Calculated properties

DFT-PBEsol predicts that orthorhombic Pt$_{2}$GeSi (space group Pmn2$_{1}$, no. 31) (+2% (010) biaxial strain) has a longest distance from Pt to its first shell of neighbours of 2.988 Å and a strain normal to the (010) plane of -2.237 %.